DFT results

Pca2₁ ZrO2 with 6.25% Si on the cation sites, in-plane cell vectors of the polar phase's (001) plane scaled by -3% biaxial strain, own orientation of lowest energy, one special quasi-random Zr30Si2O64 cell by r2SCAN+rVV10 (remark: not checked against measurements) -> shortest edge of the pseudocubic cell 4.897 Å, middle edge of the pseudocubic cell 5.147 Å, longest edge of the pseudocubic cell 5.351 Å
HfO2 in the tetragonal P42/nmc phase with 3.12% silicon and 3.12% tin substitution on the cation sublattice, unstressed, disorder represented by a single Hf30SiSnO64 quasirandom cell by r2SCAN+rVV10 (remark: not checked against measurements; the tetragonal cell is distorted, and is tetragonal only on average) -> shortest edge of the pseudocubic cell 5.044 Å, middle edge of the pseudocubic cell 5.057 Å, longest edge of the pseudocubic cell 5.191 Å
monoclinic P21/c HfO2 with uncompensated V_O on 1.56% of the O sites, sharing the in-plane lattice of the polar phase's (111) film at +2% biaxial strain, in the orientation where its own energy is lowest, Hf32O63 computational cell by DFT-LDA (remark: not checked against measurements) -> shortest edge of the pseudocubic cell 4.880 Å, middle edge of the pseudocubic cell 5.034 Å, longest edge of the pseudocubic cell 5.263 Å
vacancy-compensated La-doped Hf0.5Zr0.5O2 in the antipolar Pbca structure, 6.25% La on cation sites, 1.56% V_O on O sites, in-plane cell vectors of the polar phase's (001) plane scaled by -1% biaxial strain, own orientation of lowest energy, one special quasi-random Hf15Zr15La2O63 cell by DFT-LDA (remark: not checked against measurements) -> shortest edge of the pseudocubic cell 4.972 Å, middle edge of the pseudocubic cell 5.086 Å, longest edge of the pseudocubic cell 5.173 Å
P42/nmc tetragonal ZrO2:(Y,F), Y on 3.12% of cation sites, F on 1.56% of anion sites, unstressed, disorder represented by a single Zr31YO63F quasirandom cell by HSE (remark: not checked against measurements) -> shortest edge of the pseudocubic cell 5.085 Å, middle edge of the pseudocubic cell 5.085 Å, longest edge of the pseudocubic cell 5.210 Å
tetragonal (P42/nmc) Hf0.5Zr0.5O2 with Ca on 3.12% of the cation sites and compensating vacancies on 1.56% of the O sites, clamped to the polar phase's (111) plane at -1% biaxial strain, in its own lowest orientation, one quasi-random Zr16Hf15CaO63 cell by r²SCAN (remark: not checked against measurements; the tetragonal cell is distorted, and is tetragonal only on average) -> shortest edge of the pseudocubic cell 5.102 Å, middle edge of the pseudocubic cell 5.111 Å, longest edge of the pseudocubic cell 5.181 Å
monoclinic (P21/c) HfO2 with Ca on 3.12% of the cation sites and Nb on 6.25% of the cation sites, stress-free, one quasi-random Hf29Nb2CaO64 cell by GGA-PBEsol (remark: not checked against measurements) -> shortest edge of the pseudocubic cell 5.097 Å, middle edge of the pseudocubic cell 5.175 Å, longest edge of the pseudocubic cell 5.272 Å
t-phase ZrO2 (space group P42/nmc) with 12.5 cation% Ge, unstressed, disorder represented by a single Zr28Ge4O64 quasirandom cell by HSE (remark: not checked against measurements; the tetragonal cell is distorted, and is tetragonal only on average) -> shortest edge of the pseudocubic cell 5.043 Å, middle edge of the pseudocubic cell 5.046 Å, longest edge of the pseudocubic cell 5.255 Å
tetragonal-phase HfO2 with space group P42/nmc, coherent with the (001) plane of the polar phase at 0% biaxial strain, in its own most stable orientation by DFT-LDA (remark: not checked against measurements) -> shortest edge of the pseudocubic cell 4.977 Å, middle edge of the pseudocubic cell 4.999 Å, longest edge of the pseudocubic cell 5.182 Å
vacancy-compensated Zn-doped HfO2 in the antipolar Pbca structure, 9.38% Zn on cation sites, 4.69% V_O on O sites, unstressed, disorder represented by a single Hf29Zn3O61 quasirandom cell by r2SCAN+rVV10 (remark: not checked against measurements) -> shortest edge of the pseudocubic cell 5.007 Å, middle edge of the pseudocubic cell 5.067 Å, longest edge of the pseudocubic cell 5.168 Å
P42/nmc ZrO2 containing 6.25 cation% Y, 3.12 cation% Si and compensating vacancies on 1.56% of O sites, unstressed, disorder represented by a single Zr29Y2SiO63 quasirandom cell by DFT-LDA (remark: not checked against measurements) -> shortest edge of the pseudocubic cell 5.055 Å, middle edge of the pseudocubic cell 5.055 Å, longest edge of the pseudocubic cell 5.098 Å
HfO2 in the tetragonal P42/nmc phase with 6.25% yttrium and 6.25% niobium substitution on the cation sublattice, in-plane cell vectors of the polar phase's (001) plane scaled by 0% biaxial strain, own orientation of lowest energy, one special quasi-random Hf28Y2Nb2O64 cell by DFT-LDA (remark: not checked against measurements; the tetragonal cell is distorted, and is tetragonal only on average) -> shortest edge of the pseudocubic cell 4.989 Å, middle edge of the pseudocubic cell 5.018 Å, longest edge of the pseudocubic cell 5.189 Å
ZrO2:Y (6.25 cat%) in the monoclinic P21/c phase with compensating V_O on 1.56% of sites, in-plane cell vectors of the polar phase's (111) plane scaled by +2% biaxial strain, own orientation of lowest energy, one special quasi-random Zr30Y2O63 cell by DFT-LDA (remark: not checked against measurements) -> shortest edge of the pseudocubic cell 4.951 Å, middle edge of the pseudocubic cell 5.092 Å, longest edge of the pseudocubic cell 5.304 Å
vacancy-compensated Ca-doped HfO2 in the antipolar Pbca structure, 6.25% Ca on cation sites, 3.12% V_O on O sites, unstressed, disorder represented by a single Hf30Ca2O62 quasirandom cell by GGA-PBEsol (remark: not checked against measurements) -> shortest edge of the pseudocubic cell 4.992 Å, middle edge of the pseudocubic cell 5.085 Å, longest edge of the pseudocubic cell 5.235 Å
antipolar orthorhombic Pbca HfO2 with a titanium cation fraction of 6.25%, in-plane cell vectors of the polar phase's (001) plane scaled by +3% biaxial strain, own orientation of lowest energy, one special quasi-random Hf30Ti2O64 cell by r2SCAN+rVV10 (remark: not checked against measurements) -> shortest edge of the pseudocubic cell 4.857 Å, middle edge of the pseudocubic cell 5.148 Å, longest edge of the pseudocubic cell 5.379 Å
Y-Ta co-doped m-HfO2 (P21/c), 6.25 cat% Y and 6.25 cat% Ta, in-plane cell vectors of the polar phase's (001) plane scaled by 0% biaxial strain, own orientation of lowest energy, one special quasi-random Hf28Y2Ta2O64 cell by DFT-LDA (remark: not checked against measurements) -> shortest edge of the pseudocubic cell 4.989 Å, middle edge of the pseudocubic cell 5.189 Å, longest edge of the pseudocubic cell 5.211 Å
Ge-substituted Hf0.25Zr0.75O2 (monoclinic, P21/c) with a Ge cation fraction of 6.25%, unstressed, disorder represented by a single Zr23Hf7Ge2O64 quasirandom cell by GGA-PBEsol (remark: not checked against measurements) -> shortest edge of the pseudocubic cell 5.107 Å, middle edge of the pseudocubic cell 5.151 Å, longest edge of the pseudocubic cell 5.319 Å
ZrO2 in the tetragonal P42/nmc phase with 3.12% calcium and 3.12% molybdenum substitution on the cation sublattice, unstressed, disorder represented by a single Zr30CaMoO64 quasirandom cell by HSE (remark: not checked against measurements) -> shortest edge of the pseudocubic cell 5.085 Å, middle edge of the pseudocubic cell 5.093 Å, longest edge of the pseudocubic cell 5.209 Å
monoclinic (P21/c) HfO2 with La on 6.25% of the cation sites, Y on 6.25% of the cation sites and compensating vacancies on 3.12% of the O sites, stress-free, one quasi-random Hf28La2Y2O62 cell by DFT-LDA (remark: not checked against measurements) -> shortest edge of the pseudocubic cell 5.091 Å, middle edge of the pseudocubic cell 5.180 Å, longest edge of the pseudocubic cell 5.241 Å
HfO2:Zr (space group P42/nmc, 75 at.% Zr on a cation basis, dopants successively filling neighboring cation planes ⊥ the polar phase's a axis), Zr24Hf8O64 supercell, zero stress by DFT-LDA -> shortest edge of the pseudocubic cell 5.024 Å, middle edge of the pseudocubic cell 5.024 Å, longest edge of the pseudocubic cell 5.109 Å
tetragonal (P42/nmc) ZrO2 with La on 12.5% of the cation sites and Ta on 12.5% of the cation sites, stress-free, one quasi-random Zr24La4Ta4O64 cell by r2SCAN+rVV10 (remark: not checked against measurements) -> shortest edge of the pseudocubic cell 5.162 Å, middle edge of the pseudocubic cell 5.171 Å, longest edge of the pseudocubic cell 5.237 Å
non-polar orthorhombic (Pbcn) HfO2 with uncompensated vacancies on 3.12% of the O sites, Hf32O62 supercell, zero stress by r²SCAN (remark: not checked against measurements) -> shortest edge of the pseudocubic cell 4.914 Å, middle edge of the pseudocubic cell 5.206 Å, longest edge of the pseudocubic cell 5.710 Å
oxygen-deficient antipolar Pbca HfO2 with cation fractions of 12.5% Y and 6.25% Ce compensated by vacancies at 3.12% of the oxygen positions, unstressed, disorder represented by a single Hf26Y4Ce2O62 quasirandom cell by r²SCAN -> shortest edge of the pseudocubic cell 5.106 Å, middle edge of the pseudocubic cell 5.132 Å, longest edge of the pseudocubic cell 5.237 Å
monoclinic (P21/c) HfO2 with Co on 3.12% of the cation sites and compensating vacancies on 1.56% of the O sites, stress-free, one quasi-random Hf31CoO63 cell by r2SCAN+rVV10 (remark: not checked against measurements) -> shortest edge of the pseudocubic cell 5.096 Å, middle edge of the pseudocubic cell 5.171 Å, longest edge of the pseudocubic cell 5.265 Å
lanthanum-doped tetragonal HfO2 (space group P42/nmc) with La on 12.5% of its cation sites and compensating vacancies on 3.12% of its O sites, in-plane cell vectors of the polar phase's (111) plane scaled by +2% biaxial strain, own orientation of lowest energy, one special quasi-random Hf28La4O62 cell by r²SCAN (remark: not checked against measurements; the tetragonal cell is distorted, and is tetragonal only on average) -> shortest edge of the pseudocubic cell 5.180 Å, middle edge of the pseudocubic cell 5.180 Å, longest edge of the pseudocubic cell 5.246 Å
monoclinic (P21/c) HfO2 with La on 6.25% of the cation sites and Nb on 6.25% of the cation sites, stress-free, one quasi-random Hf28La2Nb2O64 cell by GGA-PBEsol (remark: not checked against measurements) -> shortest edge of the pseudocubic cell 5.131 Å, middle edge of the pseudocubic cell 5.207 Å, longest edge of the pseudocubic cell 5.298 Å
tetragonal (P42/nmc) HfO2 with Pb on 6.25% of the cation sites and compensating vacancies on 3.12% of the O sites, stress-free, one quasi-random Hf30Pb2O62 cell by HSE (remark: not checked against measurements; the tetragonal cell is distorted, and is tetragonal only on average) -> shortest edge of the pseudocubic cell 5.111 Å, middle edge of the pseudocubic cell 5.125 Å, longest edge of the pseudocubic cell 5.181 Å
monoclinic (P21/c) Hf0.5Zr0.5O2 with Si on 6.25% of the cation sites, clamped to the polar phase's (111) plane at -3% biaxial strain, in its own lowest orientation, one quasi-random Hf15Zr15Si2O64 cell by GGA-PBEsol (remark: not checked against measurements; the monoclinic phase is strongly distorted) -> shortest edge of the pseudocubic cell 5.003 Å, middle edge of the pseudocubic cell 5.125 Å, longest edge of the pseudocubic cell 5.334 Å
Hf0.5Zr0.5O2 in the tetragonal P42/nmc phase with 6.25% aluminum and 6.25% tantalum substitution on the cation sublattice, in-plane cell vectors of the polar phase's (001) plane scaled by +2% biaxial strain, own orientation of lowest energy, one special quasi-random Hf14Zr14Al2Ta2O64 cell by DFT-LDA (remark: not checked against measurements; the tetragonal cell is distorted, and is tetragonal only on average) -> shortest edge of the pseudocubic cell 4.966 Å, middle edge of the pseudocubic cell 5.058 Å, longest edge of the pseudocubic cell 5.297 Å
Hf0.5Zr0.5O2:Ca (6.25 cat%) in the monoclinic P21/c phase with compensating V_O on 3.12% of sites, in-plane cell vectors of the polar phase's (111) plane scaled by +2% biaxial strain, own orientation of lowest energy, one special quasi-random Hf15Zr15Ca2O62 cell by GGA-PBEsol (remark: not checked against measurements) -> shortest edge of the pseudocubic cell 4.963 Å, middle edge of the pseudocubic cell 5.131 Å, longest edge of the pseudocubic cell 5.326 Å
antipolar orthorhombic (Pbca) ZrO2 with La on 12.5% of the cation sites, Ti on 6.25% of the cation sites and compensating vacancies on 3.12% of the O sites, stress-free, one quasi-random Zr26La4Ti2O62 cell by GGA-PBEsol (remark: not checked against measurements) -> shortest edge of the pseudocubic cell 5.087 Å, middle edge of the pseudocubic cell 5.155 Å, longest edge of the pseudocubic cell 5.276 Å
P21/c ZrO2, coherent with the (001) plane of the polar phase at +3% biaxial strain, in its own most stable orientation by r2SCAN+rVV10 (remark: not checked against measurements) -> shortest edge of the pseudocubic cell 5.113 Å, middle edge of the pseudocubic cell 5.213 Å, longest edge of the pseudocubic cell 5.429 Å